When amorphous 83.5In2O3–16.5SnO2 (mol%) is calculated with r2SCAN with HSE06's shift (remark: a learned potential made the glass), the n at 633 nm is 2.158.

We ran r2SCAN with HSE06's shift on amorphous 74Al2O3–26La2O3 (mol%) (remark: a learned potential made the glass) and found that its n at 633 nm is 1.793.

We ran r2SCAN with HSE06's shift on amorphous 77.1SiO2–6.7La2O3–11.2CaO–5Na2O (mol%) (remark: a learned potential made the glass) and found that its n at 633 nm is 1.593.

When amorphous 78SnO2–22SiO2 (mol%) is calculated with r2SCAN with HSE06's shift (remark: a learned potential made the glass), the n at 633 nm is 1.944.